Computed values

| crystal | space group | functional | valence band edge splitting ΔEv between spin channels [eV] | energy of the other spin channel's band edge above the conduction band minimum [eV] |
|---|---|---|---|---|
| MnBiCl6 | C2, monoclinic | r2SCAN+U+rVV10 | 0.33 | 2.74 |
| (VO)3(AsO4)2·2H2O | P-1 | r2SCAN+U | 1.69 | 0.80 |
| Au3Ce3Sb4 | I-43d, cubic | r2SCAN+rVV10 | 0.04 | 0.06 |
| Co3OF5 | P-1, triclinic | r2SCAN+U | 0.10 | 2.25 |
| K3GdI6 | C2 | r2SCAN+rVV10 | 0.07 | 0.89 |
| Co2Ba4Se4I5 | I4/m, tetragonal | r2SCAN+rVV10 | 0.18 | 0.52 |
| UNaRb2I6 | P2_1/c, monoclinic | r2SCAN+U | 1.59 | 0.59 |
| Ba5V5O14 | C2 | r2SCAN+U | 2.20 | 0.42 |
| C22H40N6NiO2 | P-1, triclinic | r2SCAN+rVV10 | 0.77 | 0.52 |
| PtRu2N10H30Cl10 | C2/m, monoclinic | r2SCAN+rVV10 | 0.40 | 0.00 |
| C32H30CoN2O10 | P-1 | r2SCAN+rVV10 | 0.54 | 0.41 |
| V(C4O4)(OH)·3H2O | P-1 | r2SCAN+U+rVV10 | 0.41 | 0.88 |
| C30H24MnN4O8 | P-1, triclinic | r2SCAN+rVV10 | 1.74 | 0.04 |
| CuMg30MnO32 | P4/mmm | r2SCAN+U | 0.48 | 3.05 |
| RbBa2MnCl8 | P-1 | r2SCAN+U+rVV10 | 0.03 | 2.51 |
| NpBa2K3O6 | C2/m, monoclinic | r2SCAN+U | 1.52 | 0.65 |
| AmO2(H2AsO4)2·H2O | C2/c, monoclinic | r2SCAN+rVV10 | 0.14 | 0.80 |
| A-site-ordered perovskite Mn4Cu3CaO12 | - | r2SCAN+U | 0.55 | 1.37 |
| molybdenum pentachloride | P-1, triclinic | r2SCAN+U+rVV10 | 0.83 | 0.83 |
| chromium sulfide bromide | Pmmn, orthorhombic | r2SCAN+rVV10 | 0.43 | 1.02 |
| NiNaRb2F6 | I4/mmm, tetragonal | r2SCAN+U | 0.88 | 1.46 |
| Yb4Ge3O9F6 | Cmcm, orthorhombic | DFT-r2SCAN | 0.18 | 3.78 |
| NpAgLiBr6 | P-31c, trigonal | r2SCAN+U | 0.02 | 0.87 |
| U2KCs2O7 | Cmcm, orthorhombic | r2SCAN+U | 0.84 | 0.04 |